DFT results

Pd5In2Ge [Pbam], slab: large by r2SCAN (remark: −1.10 eV on another face) → r²SCAN adsorption energy of S -0.64 eV
ReB2-type RuB2 [P63/mmc], (10-11) surface, slab: large by r2SCAN → r²SCAN adsorption energy of S -1.93 eV